Crystal & Space group & Case & Functional & Remark & Result \\
\hline
amorphous phase of AlN & - & reaction Al-N + NH3 → Al-NH2 + H-N of one molecule with one Al-N bond, one site picked for a low TS, d(Al–N) = 1.86 Å, CN(attacked Al) = 4 N, CN(leaving N) = 4 Al, ∠Al–N–Al = 86°, 107°, 162° to the bond & r²SCAN on r²SCAN+rVV10 geometries & barely checked against measurements; a learned potential made the glass; other bonds change too; probably about 0.2 eV too low, to judge by coupled cluster on molecules; the search is unsure in glasses with a metal; includes the molecule's move from another atom, where it may react more easily; next to no barrier is left with zero-point energy; the attacked bond doesn't fully break & reaction barrier measured from the molecule's most stable state beside the bond 0.11 eV \\
gaseous TaOF3⁻ & - & doublet, anion of: trifluorooxotantalum & ωB97X-D3(BJ) & - & Ta Hirshfeld charge 0.50 e; O Hirshfeld charge -0.52 e; minimum Hirshfeld atomic charge q(F) -0.34 e; most positive F net atomic charge by Hirshfeld partitioning -0.32 e; unpaired spin population on tantalum from Hirshfeld analysis 0.88; unpaired spin population on oxygen from Hirshfeld analysis 0.02 \\
amorphous HfO2 with 6.7 OH per nm² & - & reaction O-H* + Ru(tmm)(CO)3 → O-Ru(CO)3(tmm·H)* (Ru(tmm)(CO)3 = tricarbonyl(trimethylenemethane)ruthenium) at a full inhibitor layer of trimethoxy(propyl)silane (bound by Si(nPr)(OMe)3 + H* → SiC5H13O2* + CH4O; 2.5 per nm²), 1.19 nm² cell, gas at 10 Pa & transition-state theory on ωB97M-V//r²SCAN+rVV10 & not checked against measurements; from a constrained structure, not a true saddle; one patch of a glass that a learned potential made; the final products' energy is unknown; with estimated vibrations & log10 of net reaction events per site per second at 150 °C, disregarding competing reactions -44.7; log10 of net reaction events per site per second at 250 °C, disregarding competing reactions -36.5; log10 of net reaction events per site per second at 350 °C, disregarding competing reactions -30.9 \\
orthorhombic Ni$_2$GeP & Pbcm & r2SCAN-optimized geometry, lattice parameters a > b > c & r²SCAN with spin–orbit coupling & - & Sharvin conductance per unit area through the (001) plane 0.793 ×10¹⁵ S/m²; Sharvin conductance per unit area through the (100) plane 0.633 ×10¹⁵ S/m²; Sharvin conductance per unit area through the (010) plane 0.777 ×10¹⁵ S/m²; Sharvin conductance per unit area through the (110) plane 0.726 ×10¹⁵ S/m²; Sharvin conductance per unit area through the (101) plane 0.711 ×10¹⁵ S/m²; Sharvin conductance per unit area through the (011) plane 0.729 ×10¹⁵ S/m² \\
gas-phase negative ion formation via e⁻ + IrOCl → IrO⁻ + Cl & - & - & CCSD(T)//ωB97X-D3(BJ) & not checked against measurements; some of this molecule's thresholds have a large triples correction; spin-contaminated & thermodynamic threshold (T = 0 K) 2.13 eV \\
scission of C$_2$H$_6$* into C$_2$H$_5$* and H* on the (011) face of PtSi terminated by Si (axes b < a < c) & - & - & harmonic transition-state theory on RPBE//rev-vdW-DF2 & the reactant is unbound in this method, so this means little & log10 of the forward rate constant in s⁻¹ at 200 °C -2.4; log10 of the forward rate constant in s⁻¹ at 300 °C -0.1; log10 of the forward rate constant in s⁻¹ at 400 °C 1.6 \\
pristine Cu(111) & - & reaction Ru(dmbd)(CO)3 → Ru(CO)3* + dmbd* (Ru(dmbd)(CO)3 = tricarbonyl(2,3-dimethylbutadiene)ruthenium) at a full inhibitor layer of 3-hexyne (bound by hexyne → C6H9* + ½ H2; 2.7 per nm²), less one molecule per cell,, 10 Pa gas pressure, 1.48 nm² cell & transition-state theory on r²SCAN+rVV10 & not checked against measurements; an unconfirmed saddle; the inhibitors move aside, over an unknown barrier; with estimated vibrations & Arrhenius activation energy for reaction from the adsorbed state (250 °C) 1.19 eV; base-10 logarithm of the Arrhenius A factor for reaction from the adsorbed precursor state in s⁻¹ at 250 °C 11.1; log10 of the rate constant from the adsorbed state in s⁻¹ at 250 °C -0.4; lg(k$_{rev}$/s⁻¹), T = 250 °C -1.1; lg(r$_f$ / s⁻¹) per site, reverse reaction excluded, T = 250 °C -7.3 \\
a-InGaZnO$_4$ obtained at a quenching rate of 270 K ps⁻¹ & - & O atom (bonded to 3 In and 1 Zn; 3.60 Å from the defect) at interstitial H (charge -1; as a hydroxyl; nearest metals In at 2.6 Å, In at 2.7 Å, Ga at 2.8 Å, In at 2.8 Å and In at 3.0 Å) & r²SCAN & such values missed their lab check; a learned potential made the glass; metals trap two of the electrons, and in HSE06 such forms are almost never as stable as charge +1; includes a lasting rearrangement of the glass & ¹⁷O NMR quadrupolar coupling parameter C_Q 1.90 MHz; asymmetry parameter of the nuclear quadrupole interaction 0.67 \\
HfO$_2$:Be (3.12 cat%) in the monoclinic P21/c phase with compensating V_O on 1.56% of sites & - & epitaxial constraint: polar phase (111), biaxial strain +2%, orientation of lowest energy for this phase, 1 SQS, Hf$_{31}$BeO$_{63}$ & r²SCAN+rVV10 & - & volume per cation site 33.13 Å^3; mean in-plane stress (tensile positive) -1.5 GPa \\
the gas-phase reaction [Sc(NH2)3]2 → 2 Sc(NH2)3 & - & - & a collision-limit estimate on ωB97M-V//PBE0-D3(BJ) & not checked against measurements; unsure, as CCSD(T) disagrees & common logarithm of an upper bound on the high-pressure-limit rate constant in s⁻¹ at 200 °C -9.7; common logarithm of an upper bound on the high-pressure-limit rate constant in s⁻¹ at 300 °C -4.8; common logarithm of an upper bound on the high-pressure-limit rate constant in s⁻¹ at 400 °C -1.4 \\
Si–O bond cleavage in Si(OH)$_3$-OSi(OH)$_3$ (a cluster model of SiO$_2$) by HF$_2$⁻ in aqueous solution & - & 1 further explicit water, etchant at 1 mol/L, associative path & DLPNO-CCSD(T)/CBS//B3LYP-D4 plus ωB97M-V/SMD solvation & this method missed its lab check; the change with temperature is unreliable; with so few waters the separated reactants lie too high, so the etchant seems too reactive & per-bond log10 TST rate (rate in s⁻¹) for 1 M etchant at T = 80 °C 6.7 \\
Ge(100)-(2×1), with one OH and one H on each dimer, and every OH on the same side of the row & - & band of the Ge-H stretch of GeH bonded to three Ge (3 modes per cell) at the reacting site before the step O-H* + HfCl4 → O-HfCl3* + HCl, 1.3 nm² cell & PBEsol & - & intensity-weighted band center in the harmonic approximation 2009 1/cm \\
gas-phase dissociation RuMe3⁺ → RuMe2 + CH3⁺ & - & - & ωB97M-V//ωB97X-D3(BJ) & not checked against measurements & reaction energy for dissociation at 0 K 4.73 eV \\
gas-phase dissociative ionization e⁻ + Nb(OMe) → Nb⁺ + OCH3 + 2 e⁻ & - & - & ωB97M-V//ωB97X-D3(BJ) & not checked against measurements; unsure, as CCSD(T) disagrees; an atom's spin-orbit lowering may be too small & thermodynamic threshold (T = 0 K) 10.72 eV \\
electron-impact fragmentation of BCl(PH$_3$) gas into the anion BCl⁻ and the cation PH$_3$⁺ & - & - & B2GP-PLYP-D3(BJ)//ωB97X-D3(BJ) & not checked against measurements; a ground state's spin is unsure; the neutral has a lower form & thermodynamic threshold (T = 0 K) 9.79 eV \\
Ta(NH$_2$) adsorbed on the N termination of epsilon-TaN(10$\bar{1}$1) & - & - & rev-vdW-DF2 & - & Bader charge on the adsorbate (net) 0.68 e; ΔΦ$_{ads}$ at an area of 1.12 nm² per adsorbate -0.58 eV; harmonic ν$_{max}$ of the adsorbate 3434 1/cm \\
gaseous Mo(C2H4) & - & name: (ethylene)molybdenum & ωB97M-V without VV10//ωB97X-D3(BJ) & not checked against measurements & rotationally averaged electronic polarisability in the static limit 12.8 Å^3 \\
H$_3$PO$_4$-promoted Si–N hydrolysis of SiH(NH$_2$)$_2$-NHSiH$_3$ (H-rich nitride/polysilazane cluster model) in water & - & associative pathway, 3 additional explicit waters, etchant concentration 1 mol/L & ωB97M-V/C-PCM//B3LYP-D4 & this method missed its lab check & relative free energy of the product complex (PC) at 25 °C, with the sum of the isolated reactants set to zero -84.7 kJ/mol \\
gas-phase reaction GaHBr2 → GaHBr + Br & - & - & PBE0-D3(BJ) & not checked against measurements & bond dissociation enthalpy (BDE) at 298 K 357.9 kJ/mol; ΔS$_{rxn}$ at 298 K and 1 bar 135 J/(mol K) \\
a 2-atom Mo cluster on fluorinated α-Al2O3(0001), with 15.3 bridging F per nm² & - & lowest form found, unreacted with the surface & r²SCAN+rVV10 & this method missed its lab check & island binding energy per atom with respect to well-separated adatoms (> 0 if bound) 1.28 eV; energy cost of splitting off one atom as an isolated adatom 2.55 eV; energy per atom relative to the bulk metal 4.56 eV; binding energy per atom relative to free atoms (positive = bound) 1.42 eV \\
Mo-site Si in free-standing 2H-MoTe$_2$ single layer & - & - & r²SCAN+rVV10 & not checked against measurements & formation energy when neutral (from diamond-structure Si and bcc Mo) 2.92 eV \\
P42/nmc-phase Hf$_{0.5}$Zr$_{0.5}$O$_2$ with 6.25% Y and 3.12% Ge cation substitution, compensated by vacancies on 1.56% of the O sites & - & fully relaxed Zr$_{15}$Hf$_{14}$Y$_2$GeO$_{63}$ supercell, one special quasi-random structure & HSE06 on r²SCAN+rVV10 geometries & the same calculation in r2SCAN+rVV10 missed its lab check & ΔE vs. Pca2_1 -5.4 meV per formula unit \\
Si$_{0.5}$Ge$_{0.5}$(100)-(2×1):H (one H bonded to each dimer atom) & - & band of the bend of GeH bonded to two Ge and Si (mixed with the bend of GeH bonded to Ge and two Si; 2 modes per cell), 1.2 nm² per periodic cell & r²SCAN+rVV10 & one random arrangement of the alloy & weight of the assigned motion in the band 56 % \\
gas-phase negative ion formation via e⁻ + CdF$_2$ → CdF + F⁻ & - & - & B2GP-PLYP-D3(BJ)//ωB97X-D3(BJ) & not checked against measurements & thermodynamic threshold (T = 0 K) 1.01 eV \\